cubic LuV4Cu3O12 (lutetium vanadium copper oxide) [Im-3] was studied in r²SCAN, where its bulk modulus equals 242 GPa.
Within CHGNet 0.3.0+D3(BJ) (machine-learned potential), monoclinic C4H11NO2 [P2_1/c] (remark: without LO-TO splitting) is found to have a top optical phonon of 3333 cm-1.
tetragonal ZnMoO4 (zinc molybdenum oxide) [I4_1/a] was studied in vdW-DF3-opt1, where its lowest optical phonon at the zone centre (negative if imaginary) equals -72.29 cm⁻¹.
Within SevenNet-l3i5 (machine-learned potential), trigonal KCdCrBr6 (potassium cadmium chromium bromide) [P312] ((0001) in-plane biaxial strain of +1%) is found to have an energy relative to the unstrained cell of 0.775 meV/atom and a mean in-plane stress, positive in tension of 0.356 GPa.
Within r²SCAN, orthorhombic ordered Hf0.75Ti0.25O2 [Cmmm] (using the Hf3ZrO8 cell parameters) is found to have a mean distance to the nearest neighbour of 2.169 Å and a mean distance from the Ti site to its 8 nearest neighbours of 2.158 Å.
Within r²SCAN, orthorhombic AsInO3 [Pnma] is found to have a hole mass (harmonic mean over directions) of 2.182 m_e, a shear modulus (Hill average) of 60.86 GPa, a Young's modulus (Hill average) of 157.0 GPa, a Poisson's ratio (Hill average) of 0.290 and a longitudinal speed of sound in a polycrystal of 5.724 km/s.
YTaN2O [Fmmm] was studied in PBEsol (remark: doubtful), where its mean electron mass equals 0.40 m_e.
Within HSE06, tetragonal Mg-Au-Ga compound Mg3Au4Ga [P4/mmm] is found to have a theoretical band gap of 0.00 eV.
Within r2SCAN+D3(BJ), monoclinic C10H10F6IN2P [C2/m] (remark: doubtful) is found to have a mean electron mass of 2.45 m_e.
orthorhombic V3PbC (vanadium lead carbide) [Cmcm] was studied in PBEsol, where its density of states within about 0.2 eV of the Fermi level equals 0.746 states/eV per atom.
Sc6AlGaO2 [Fmmm] (-1.5% uniaxial strain along [010]) was studied in r²SCAN, where its lattice constant a equals 6.597 Å, its lattice constant b equals 8.343 Å, its lattice constant c equals 12.25 Å, its density equals 3.926 g/cm³, its mean distance to the nearest neighbour equals 2.348 Å and its shortest distance from Ga to its first shell of neighbours equals 3.047 Å.
Within PET-OMat-S (machine-learned potential), tetragonal TiPd4Ge3 (titanium palladium germanide) [I4/mmm] is found to have an elastic constant C11 of 169.7 GPa, an elastic constant C12 of 97.25 GPa, an elastic constant C13 of 119.5 GPa, an elastic constant C33 of 133.3 GPa and an elastic constant C44 of -2.05 GPa.
ZrS2 [P63mc] (-0.5% biaxial strain in the (0001) plane) was studied in HSE06+D3, where its strain normal to the (0001) plane equals 0.238 %.
rhombohedral RbLi2BiCl6 (rubidium lithium bismuth chloride) [R-3] was studied in r²SCAN, where its mean electron mass equals 1.10 m_e.
Within LDA, trigonal PbCdZnSe3 (lead cadmium zinc selenide) [P3m1] is found to have a theoretical band gap of 0.93 eV.
corundum-type Mg4Ta2O9 [P-3c1] ((11-20) in-plane biaxial strain of +3%) was studied in r2SCAN0, where its theoretical band gap equals 7.01 eV.